crystal & space group & system & theory & remark & result \\
\hline
CrPdP & - & film with its surfaces parallel to the (101̄0) planes, about 11 Å thick & v2-sregTM & - & net magnetic moment 1.06 μB per atom \\
orthorhombic HfPdSi & Pnma & (001) slab, 15.1 Å film & PBEsol & - & work function 3.92 eV \\
BaAg2SiS2Te2 & C2 & (100) surface, 7.1 Å film & HSE06 & - & surface energy 0.16 J/m² \\
BeCdSe2 & Pmc21 & (010) surface, 20.9 Å film & PBEsol & - & calculated band gap 1.66 eV \\
NbIr & - & (101) film, about 9 Å thick, with Ta for the outermost Nb & LDA & - & density of states within about 0.2 eV of the Fermi level 0.859 states/eV per atom \\
monoclinic Cu₂HgGeS₃Se & Cm & (010) slab, 3.9 Å film & PBEsol & - & calculated smallest direct gap 1.301 eV \\
ZrIr2In & I4/mmm & Sn substituting for In, 1 in 8 & BLYP & doubtful: it includes the strain energy of another functional's geometry & substitution energy 0.26 eV \\
tetragonal La₅Ag₂Sb & I4/mcm & neutral missing La atom (12-fold site), 32-atom cell, from the pure elements & r2SCAN+SOC & doubtful: it includes the strain energy of another functional's geometry & formation energy 1.27 eV \\
tetragonal Sr₂CaBN₃ & P4/mmm & - & r2SCAN+SOC & - & mean electron effective mass 0.33 electron masses \\
orthorhombic TiAu₂Zn₂ & Cmcm & - & r2SCAN-L & doubtful: it includes the strain energy of another functional's geometry & formation energy -0.24 eV per atom \\
trigonal NiAgCu₄ & P3̄m1 & - & r2SCAN & - & density of states within about 0.2 eV of the Fermi level 0.416 states/eV per atom; spin polarisation near the Fermi level -21.87 %; largest spin moment on one atom 0.403 μB \\
cubic ordered Mg₀.₅Zn₀.₅Ag & Fm3̄m & Pb dopant on a Mg site, 1 in 8 & r2SCAN+rVV10+SOC & - & substitution energy 1.43 eV \\
Ga2Al2BAs5 & R3m & - & PET-OMat-S (machine-learned potential) & - & shear modulus (Hill average) 42.34 GPa; Young's modulus (Hill average) 105.7 GPa; elastic constant C11 127.5 GPa; elastic constant C12 42.65 GPa; elastic constant C13 34.04 GPa; elastic constant C33 153.3 GPa \\
rhombohedral Pb₂TiSnO₆ & R3 & In dopant on a Pb site (site 2 of 2), 1 in 8 & r2SCAN & - & lattice constant a 5.356 Å; lattice constant c 19.61 Å \\
rhombohedral AuAg₃In & R3m & (112̄0) slab, 7.4 Å film & r2SCAN & - & work function 4.24 eV \\
rhombohedral MgHfO₃ (magnesium hafnate) & R3̄ & neutral Mg antisite on the Hf site, 70-atom cell & r2SCAN & - & net spin moment of the cell 2 μB; largest spin moment on one atom 0.384 μB \\